First-principles data

- MgSiO3 [P-1], interstitial He: r2SCAN meta-GGA He binding energy (one added atom) -0.72 eV, effective volume of one added helium atom 15.1 Å³, change in total magnetic moment of the cell on adding one He atom 0.00 μ_B
- cation-first In2PSb-on-InAs heterojunction at a strain of +0.8%: DFT (PBEsol) absolute value of the barrier strain 1.01 %
- tetragonal BrNa3O4W [P4/nmm, tetragonal]: r2SCAN meta-GGA crystallographic density D_x 4.26 g/cc, energy above the convex hull of competing phases 24 meV/atom, cohesive energy 4.85 eV per atom
- orthorhombic tungsten trioxide [Pnma, orthorhombic]: r2SCAN+rVV10 E_f -2.26 eV per atom; vs measured: WO3 (P21/c): formation enthalpy -201.45 kcal/mol (298 K, yellow form)